Compound & Symmetry & Case & Method & Remark & Defect formation energy [eV] \\
\hline
NaCuSe & P4/nmm, #129 & neutral vacant Cu site, supercell size: 24 atoms, reference: pure elements & PET-MAD-S 1.6 (machine-learned potential) & - & -0.1 \\
WSeTe & - & neutral vacant Te site in a sheet, supercell size: 36 atoms, reference: pure elements & MACE-MPA-0 (machine-learned potential) & - & 1.1 \\
AuGaAl & R$\bar{3}$m, #166 & neutral interstitial Al, supercell size: 24 atoms, reference: pure elements & DFT-PBE & doubtful: it includes the strain energy of another functional's geometry & 1.5 \\
MgYAg & P31m & neutral Mg vacancy, 27-atom cell, from the pure elements & MACE-MPA-0 (machine-learned potential) & - & 1.4 \\